Computed values

r2SCAN+rVV10 predicts that orthorhombic Rb2Pt3CmS6 (Fmmm) has an average QTAIM charge of Rb of 0.85 e, an average QTAIM charge of Pt of 0.19 e, a mean net Bader charge per curium atom of 1.78 e and an average QTAIM charge of S of -0.68 e.
DFT (r2SCAN) predicts that K2Hf(BO3)2 (R-3m) has an average QTAIM charge of K of 0.86 e, an average QTAIM charge of Hf of 2.79 e, an average QTAIM charge of B of 2.42 e and an average QTAIM charge of O of -1.56 e.
DFT (r2SCAN) gives SrMg4Rh2 (P42/mnm) an average QTAIM charge of Sr of 1.33 e, an average QTAIM charge of Mg of 1.35 e and an average QTAIM charge of Rh of -3.36 e.
DFT (r2SCAN) predicts that orthorhombic ScRhIr2B2 (Cmmm) has an average QTAIM charge of Sc of 1.59 e, an average QTAIM charge of Rh of -0.40 e, an average QTAIM charge of Ir of -0.67 e and an average QTAIM charge of B of 0.08 e.
DFT (r2SCAN) gives orthorhombic Lu2S3 (Pnma) an average QTAIM charge of Lu of 1.98 e and an average QTAIM charge of S of -1.32 e.
DFT (r2SCAN) predicts that tetragonal Mn2VGa (P4/mmm) has an average QTAIM charge of Mn of -0.02 e, an average QTAIM charge of V of 0.59 e and an average QTAIM charge of Ga of -0.55 e.
r2SCAN+rVV10 predicts that triclinic C13H17NO2S (P-1) has an average QTAIM charge of C of 0.21 e, an average QTAIM charge of H of 0.04 e, an average QTAIM charge of O of -1.17 e, an average QTAIM charge of N of -1.33 e and an average QTAIM charge of S of 0.20 e.
DFT (r2SCAN) predicts that NiCuZn6 (I4/mmm) has an average QTAIM charge of Ni of -0.31 e, an average QTAIM charge of Cu of -0.14 e and an average QTAIM charge of Zn of 0.08 e.
r2SCAN+rVV10 predicts that trigonal VOSe (P3m1) has an average QTAIM charge of V of 1.74 e, an average QTAIM charge of O of -1.19 e and an average QTAIM charge of Se of -0.55 e.
r2SCAN+rVV10 gives triclinic C15H10BrClO3 (P-1) an average QTAIM charge of C of 0.19 e, an average QTAIM charge of H of 0.10 e, an average QTAIM charge of O of -1.19 e, an average QTAIM charge of Br of -0.08 e and an average QTAIM charge of Cl of -0.25 e.
r2SCAN+rVV10 predicts that triclinic C21H15N3O (P-1) has an average QTAIM charge of C of 0.20 e, an average QTAIM charge of H of 0.07 e, an average QTAIM charge of O of -1.16 e and an average QTAIM charge of N of -1.31 e.
r2SCAN+rVV10 predicts that triclinic C11H11CaNO7 (P-1) has an average QTAIM charge of Ca of 1.68 e, an average QTAIM charge of C of 0.60 e, an average QTAIM charge of O of -1.27 e, an average QTAIM charge of N of -1.31 e and an average QTAIM charge of H of 0.18 e.